First-principles data

La2Rh4Ga3Al (P-4m2) by r²SCAN -> reflectivity (450 nm) 55 %, reflectivity (550 nm) 56 %, reflectivity (633 nm) 51 %, reflectivity (650 nm) 51 %
NbAuAl (P-6m2) by r²SCAN -> reflectivity (450 nm) 49 %, reflectivity (550 nm) 53 %, reflectivity (633 nm) 53 %, reflectivity (650 nm) 53 %
Sr3Sn4Bi (I4/mcm) by r²SCAN -> reflectivity (450 nm) 50 %, reflectivity (550 nm) 53 %, reflectivity (633 nm) 56 %, reflectivity (650 nm) 56 %
TlAg2InSe4 (I-4) by r2SCAN+rVV10 -> reflectivity (450 nm) 27 %, reflectivity (550 nm) 23 %, reflectivity (633 nm) 28 %, reflectivity (650 nm) 30 %
CaAgSn (P-6m2) by r²SCAN -> reflectivity (450 nm) 57 %, reflectivity (550 nm) 49 %, reflectivity (633 nm) 47 %, reflectivity (650 nm) 48 %
Sr2Pd3Au4 (Fmmm) by r²SCAN -> reflectivity (450 nm) 53 %, reflectivity (550 nm) 58 %, reflectivity (633 nm) 58 %, reflectivity (650 nm) 58 %
EuCuP (P63/mmc) by r²SCAN -> reflectivity (450 nm) 43 %, reflectivity (550 nm) 40 %, reflectivity (633 nm) 37 %, reflectivity (650 nm) 37 %
Y4RuPt3 (P4/mmm) by r²SCAN -> reflectivity (450 nm) 39 %, reflectivity (550 nm) 52 %, reflectivity (633 nm) 60 %, reflectivity (650 nm) 61 %
Sc2Cd2C (R-3m) by r²SCAN -> reflectivity (450 nm) 62 %, reflectivity (550 nm) 62 %, reflectivity (633 nm) 62 %, reflectivity (650 nm) 62 %
Nb3AlB8 (P6/mmm) by r²SCAN -> reflectivity (450 nm) 50 %, reflectivity (550 nm) 56 %, reflectivity (633 nm) 57 %, reflectivity (650 nm) 60 %
La3PS2 (Immm) by r2SCAN+rVV10 -> reflectivity (450 nm) 23 %, reflectivity (550 nm) 13 %, reflectivity (633 nm) 6 %, reflectivity (650 nm) 6 %
Yb2InGe2 (P4/mbm) by r²SCAN -> reflectivity (450 nm) 52 %, reflectivity (550 nm) 50 %, reflectivity (633 nm) 51 %, reflectivity (650 nm) 52 %